Computed values

monoclinic SnGeCSi₅ (space group Cm) by r2SCAN (remark: doubtful: the cell and its end members may not have kept one structure) → ΔH_mix relative to SnGe₂Si₅ (Cm) and SnC₂Si₅ (Cm) 126.4 meV per atom